Compound	Symmetry	System	Functional	Result
Ga4SnSb2Te	I-4	-	r2SCAN, on the structure from HSEsol	optical relative permittivity at the r²SCAN level 15.42
ZrSrGeO$_{5}$	C2/c	-	hybrid DFT (HSE06)	computed direct gap E$_{g}$^dir 5.49 eV; computed band gap in the presence of spin-orbit coupling 5.49 eV
Zr$_{4}$CN	I4$_{1}$md	-	DFT (r2SCAN)	cell volume per atom 16.6 Å3/atom
Sc2Fe3Si	P63/mmc	-	DFT (r2SCAN)	largest atom-resolved magnetic moment 2.37 Bohr magnetons; saturation magnetic polarisation J$_{s}$ 0.00 T; absolute value of the spin polarization at E$_{F}$ 0.00 %; energy of the lowest non-ferromagnetic order relative to the ferromagnetic state -53 meV per magnetic atom
Al$_{4}$GeO$_{8}$	C2/m	-	HSE06, with r2SCAN's spin-orbit correction	computed bandgap of the photodiode absorber 5.95 eV
Cd$_{2}$Ag$_{3}$	C2/m	spin-orbit: if heavy	phonons alone in r2SCAN, at 300 K	phonon-limited electrical resistivity at 300 K (r2SCAN, including any spin-orbit correction) 3.81 μΩ cm; 300 K mean free path of conduction electrons 25.0 nm
TaRaSe$_{3}$	P6$_{3}$/mmc	-	r2SCAN+rVV10	G-modulus 20 GPa; E 53 GPa
KLiS	P4/nmm	-	HSE06, without spin-orbit coupling	computed bandgap of the photodiode absorber 4.26 eV